Simulation summary

crystal	space group	case	functional	remark	net magnetic moment μ [Bohr magnetons per atom]
Co₆TiSi₅	Cmmm, #65	at 6 GPa	hybrid DFT (HSE06)	-	0.50
Ni2Cu3	Immm	+2% biaxial strain in the (100) plane	AM05	-	0.05
Ni9ZnSb2	P4/mmm	-	vdW-DF2	-	0.03
U2RuGa8	P4/mmm	+1.6% uniaxial strain along [001]	mBEEF	not the ground state; doubtful	0.42